According to PBEsol, harmonic, the scandium aluminum bromide Sc3AlBr3 (Pm-3m) (element: Sc) has a PBEsol rms displacement of Sc along one axis at 298 K of 0.094 Å.